Crystal; Space group; Case; Theory; Density of states within about 0.4 eV of the Fermi energy [states/eV per atom]
Ag1 Pt3; P-6m2; V_Pt (q = 0) (next to 3 Ag and 9 Pt), 36-atom supercell; DFT-r2SCAN; 1.043
In1 Sr6 Zn1; C2/m; Y_Sr (12-fold site), site fraction 1/24; BEEF-vdW; 1.016